RPBE ΔSCF on r2SCAN+rVV10 geometries predicts that a surface Ta atom (bonded to 5 N, and to O of the adsorbate; 0.6 Å below the adsorbate-free surface's top heavy atom; one of 2 alike) beside intact adsorbed acetic acid on distorted, bare (100) slab of cubic TaN (coverage 0.65 per nm²) (remark: its lab check passed, but had no case like this; the thin slab distorts; the surface is metastable, as it has a lower form; the slab is probably too thin, so it may be 0.4 eV off; at best metastable, as a reacted form is lower) has a Ta 4f7/2 CLS relative to the substrate component of -0.11 eV.